First-principles data

crystal & space group & method & computed band gap [eV] & observed \\
\hline
Zn2SnO4 & P4122 & HSE & 3.26 & - \\
Na2AlSi3ON5 & #4 & HSE & 5.11 & - \\
YHfZr7Al3 & #38 & r²SCAN & 0.00 & - \\
TaW3B2 & #42 & r²SCAN & 0.00 & - \\
Ba3O2Te & #139 & DD-r2SCANH with spin-orbit coupling & 3.24 & - \\
rutile GeO2 & P42/mnm & an optimally tuned hybrid with spin-orbit coupling & 4.57 & band gap = 4.68 eV (rutile) \\
Hf3Ta2C4 & #164 & r²SCAN & 0.00 & - \\
ZnGa2GeP4 & #121 & G0W0 with spin-orbit coupling & 1.89 & - \\
LaCoSi & #129 & r²SCAN & 0.00 & - \\
Rb2K2Ge9 & #107 & G0W0 with spin-orbit coupling & 1.93 & - \\
Nb6SnC2P3 & #187 & r²SCAN & 0.00 & - \\
Ta5N8F & #12 & r²SCAN & 1.88 & - \\